Q: What does r2SCAN+U+rVV10 give for FeTeBr₇ (P1, triclinic)?
A: The nearest neighbours (Fe–Br) is 2.30 Å and the nearest neighbours (Te–Br) is 2.50 Å.

Task: estimate the r2SCAN result for SrAuF₆ (P1̄, triclinic).
Answer: electron density of states mass 21 m_e, effective density of conduction states at 300 K 2.5e+21 per cm³, distance to the next conduction band of its spin 0.13 eV, hole mass 12 m_e, hole density of states mass 17 m_e and effective density of valence states at 300 K 1.7e+21 per cm³

Q: What does r2SCAN+rVV10 give for Ba₃AgI₂ (C2/m, monoclinic)?
A: The mean Bader charge (Ag) is -1.69 e, the mean Bader charge (Ba) is 1.20 e and the mean Bader charge (I) is -0.96 e.

Task: estimate the r2SCAN+rVV10 result for CaAl₂(NH₂)₈ (Pc, monoclinic).
Answer: electron mass (at 4° from [101]) 0.47 m_e, electron mass (at 31° from a) 0.48 m_e and electron mass (along b) 0.51 m_e

Task: estimate the HSE06 result for CsCeCdS3 (Cmcm).
Answer: calculated least direct gap 3.46 eV

Task: estimate the r2SCAN+U result for MgV₂O₄ (C2/c, monoclinic).
Answer: bulk over shear modulus 2.53, longitudinal sound speed 8.17 km/s, transverse sound speed 4.16 km/s, mean sound speed 4.66 km/s, Debye temperature 631 K and minimum lattice thermal conductivity 1.9 W/(m K)

Q: What does r2SCAN+rVV10 give for AuGeTe4 (C2/m)?
A: The nearest neighbours (Au–Te) is 2.75 Å and the nearest neighbours (Ge–Te) is 2.87 Å.

Task: estimate the r2SCAN shifted to the HSE06 gap result for KNa₂P₃O₉ (P1̄, triclinic).
Answer: onset of direct absorption at 1 per μm 8.06 eV, calculated onset above band gap 0.90 eV, onset of direct absorption at 10 per μm 9.07 eV, direct absorption at 589 nm 0.00 per μm and efficiency of an ideal solar cell 0.5 μm thick by direct absorption 0.0 %

Q: What does r2SCAN give for Mo₂Ga₅ (P4/mbm, tetragonal)?
A: The colour CIELAB (L*) is 77, the colour CIELAB (a*) is 4, the colour CIELAB (b*) is 2 and the colour CIELAB (C*) is 4.

Q: What does r2SCAN give for Ca₂Au₃Ga₂ (Cmcm, orthorhombic)?
A: The mean Bader charge (Ca) is 1.44 e, the mean Bader charge (Au) is -1.15 e and the mean Bader charge (Ga) is 0.28 e.

Q: What does r2SCAN give for Ra₂AcRuO₆ (R3̄, rhombohedral)?
A: The distance to the next valence band of its spin is 0.13 eV.

Q: What does r2SCAN give for Sc₂OsIr (Fm3̄m, cubic)?
A: The unscreened plasma energy of free electrons is 7.10 eV, the lowest plasmon is 12.63 eV, the plasmonic quality −ε1/ε2 at 633 nm is 0.01, the sunlight absorbed by an opaque piece is 42 %, the daylight through a 10 nm film is 32 % and the mean interband ε2 from 800 to 2500 nm is 4.1.

Q: What does r2SCAN+rVV10 give for Cs₂HgTeBr₆ (Fm3̄m, cubic)?
A: The permittivity at 633 nm (ε1) is -3.8 and the permittivity at 633 nm (ε2) is 2.9.

Q: What does r2SCAN+rVV10 give for C12H14O2S (P-1)?
A: The mean electron effective mass is 5.30 electron masses.

Task: estimate the r2SCAN+U shifted to the HSE06 gap result for Sr₃CoTaO₇ (Fmm2, orthorhombic).
Answer: refractive index at long wavelengths 2.07, electronic permittivity 4.28, refractive index at 589 nm 2.16, birefringence at long wavelengths 0.066, birefringence at 589 nm 0.141 and onset of direct absorption at 1 per μm 2.54 eV

Q: What does r2SCAN give for La₂Ag₂As₃ (C2/m, monoclinic)?
A: The mean Bader charge (La) is 1.64 e, the mean Bader charge (Ag) is 0.00 e and the mean Bader charge (As) is -1.09 e.